When SnGe3Si6 (space group I-4m2) is calculated with hybrid DFT (HSE06), the cell volume per atom is 22.2 Å3/atom.